We ran DFT-r2SCAN on Al on the C site in Si2CN4 [Aea2, No. 41] and found that its nearest-neighbour distance dNN of Al (neighbour: N), charge -1 is 1.66 Å and its Al displacement from the ideal lattice site, charge state -1 is 0.05 Å. When Al on the B site in h-BN is calculated with DFT-HSE06 (remark: this charge state isn't settled), the nearest-neighbour distance dNN of Al (neighbour: N), charge 0 is 1.74 Å, the Al displacement from the ideal lattice site, charge state 0 is 0.95 Å, the nearest-neighbour distance dNN of Al (neighbour: N), charge -2 is 1.84 Å and the Al displacement from the ideal lattice site, charge state -2 is 0.93 Å.